Computed values

formula  symmetry  case  method  result
Zr4CoRu3  P4/mmm  99Ru nuclear gamma resonance (NGR) spectrum  DFT (r2SCAN)  mean isomer shift δ with respect to metallic ruthenium -0.02 mm/s
Fe3Ni2Pd3  Pmmm  -  DFT (r2SCAN)  formation energy from the elements -0.10 eV atom⁻¹
MnTeO2  R-3m  -  r²SCAN+U  maximum spin moment within an atomic sphere 4.11 μB
C16H14N2O4Pb  C2/c  -  r²SCAN+rVV10  average volume of nitrogen atoms by Bader partitioning 13.6 Å3; average volume of hydrogen atoms by Bader partitioning 6.6 Å3; average volume of lead atoms by Bader partitioning 22.9 Å3; average volume of carbon atoms by Bader partitioning 9.9 Å3; average volume of oxygen atoms by Bader partitioning 17.0 Å3